Calculated properties

At the a fit to the RPA's screening (on r2SCAN's bands) level, tetragonal Zn2SnS4 (I-42m) shows a screening parameter μ of 1.25 Å⁻¹.

According to a fit to the RPA's screening (on r2SCAN's bands), tetragonal BeGa2Se4 (I-42m) has a screening parameter μ of 1.22 Å⁻¹.